Computed values

With HSE06, we obtain for the MgCd2Zn2S5(010) surface in #8 (thickness t = 3.9 Å) a calculated band gap of 3.67 eV.
Calculations on the Mn2Ga2Sn(0001) surface in #164 (thickness t = 14.9 Å) with vdW-DF-C09 (remark: doubtful: it includes the strain energy of another functional's geometry) yield a surface energy of 1.86 J/m².
Calculations on Hf6PtSe2 in #189 with r²SCAN yield a density of states within about 0.2 eV of the Fermi level of 0.446 states/eV per atom.
Calculations on neutral magnesium on the gold site (site 1 of 2) in MgNiAu6 in #123 (32-atom supercell, elemental reference states) with PET-OMat-S (machine-learned potential) yield a defect formation energy of -1.02 eV.
Calculations on TaMo2Si4 in #38 with r²SCAN yield an energy of formation of -0.38 eV per atom.
Calculations on a neutral Mg vacancy in Mg2Pt3Pd8 in P-1 (26-atom cell) with r²SCAN yield a mean outward shift of the defect site's first shell of neighbours of -0.035 Å and a largest shift of a host atom of 0.092 Å.
With GGA-PBEsol, we obtain for the BaAuIn2Ge(100) surface in #107 (thickness t = 9.3 Å) a surface energy of 0.73 J/m².
With r²SCAN, we obtain for Sn2Si5C6Ge in Cm a density of states within about 0.4 eV of the Fermi level of 0.090 states/eV per atom.
Calculations on Sc5Al3Ir4Co2Ni2 in #6 with r²SCAN yield a density of states within about 0.4 eV of the Fermi level of 0.322 states/eV per atom, a spin polarisation near the Fermi level of 39.63 %, a largest spin moment on one atom of 1.298 μB and an energy of mixing from Sc4Ir2CoNi and Al4Ir2CoNi in the R-3m structure of -29.62 meV/atom.
With HSE06, we obtain for the TiRhCoZn(110) surface in #216 (thickness t = 8.3 Å) a work function of 4.35 eV.
With r²SCAN, we obtain for a neutral aluminum-site vacancy (site 2 of 2) in ordered In0.625Al0.375As in #16 (32-atom supercell) a mean outward shift of the defect site's first shell of neighbours of -0.177 Å and a largest shift of a host atom of 0.201 Å.
Calculations on a neutral N vacancy (next to 1 Al and 3 Ga) in GaAl3N3As in P3m1 (32-atom cell) with r²SCAN yield a density of states within about 0.4 eV of the Fermi level of 0.122 states/eV per atom.
With r²SCAN, we obtain for a nickel-on-cobalt substitution (next to 7 Si and 1 V) in VCo2Si3 in #160 (1-in-8 replacement) a lattice constant a of 3.751 Å, a lattice constant c of 19.02 Å, a mean distance from the doped site to its 8 nearest neighbours of 2.356 Å and a change in volume per atom of 0.196 %.
Calculations on neutral selenium on the sulfur site (site 3 of 3) in W3MoS6Se2 in #187 (36-atom supercell, elemental reference states) with PET-OMat-S (machine-learned potential) (remark: doubtful: it includes the strain energy of another functional's geometry) yield a defect formation energy of 0.37 eV.
With r²SCAN+D3(BJ)-ATM, we obtain for the Cd2HgZn2S5(010) surface in #8 (thickness t = 7.9 Å) a surface energy of 0.51 J/m².
With LDA, we obtain for a molybdenum-on-niobium substitution in trilithium niobate in #217 (1-in-4 replacement) (remark: doubtful: it includes the strain energy of another functional's geometry) a substitution energy of 3.38 eV.